First-principles data

1. amorphous oxide with a metal composition of In:Ga:Zn = 2:3:1, In atom (bonded to 6 O; 3.99 Å from the defect) at an O vacancy holding one H (charge +1; as H on metal; the missing O was bonded to 2 In and 2 Ga; nearest metals Ga at 1.9 Å, Ga at 2.2 Å, In at 2.4 Å, In at 2.4 Å and Zn at 3.5 Å): LAK on r2SCAN geometries (remark: such values missed their lab check, which had only other elements; a learned potential made the glass; the sign means little, as η is near 1) ¹¹⁵In C_Q 127 MHz
2. bare rutile GeO2(110), ordered monolayer of the amine C4H11N (R-NH2 → RNH2*, R = butyl): r2SCAN+rVV10 on rev-vdW-DF2 geometries (remark: not checked against measurements; sensitive to the slab's thickness; a small difference, which magnifies errors) differential reaction energy per molecule from 2.80 to 3.74 molecules/nm² (negative = favorable) -1.1 eV
3. pyridine adsorbed on hydroxylated tetragonal SrTiO3(001), SrO-ended, with 3.3 OH that bridge two Sr and 3.3 lattice OH per nm², molecular adsorption, coverage 0.83 nm⁻²: r2SCAN+rVV10 (remark: the real surface's reconstruction is left out; the surface is metastable, as it has a lower form) Bader charge on the adsorbate (net, positive for electron loss) -0.02 e, E_vac(after adsorption) − E_vac(before adsorption) -0.58 eV
4. monoclinic ZrO₂, complex formed by a Sc dopant on a Zr site and a Ta dopant on a Zr site, ground-state structure at each charge state q: DFT (r2SCAN) (remark: not checked against measurements) lowest principal value of the force dipole tensor at defect charge q = 0 (positive when it dilates the crystal) -8.4 eV, P2 (q = 0), elastic dipole tensor eigenvalue with P1 ≤ P2 ≤ P3 (positive for expansion) -5.9 eV, largest eigenvalue of the defect force-dipole tensor at charge 0 (positive when the defect expands the lattice) -4.2 eV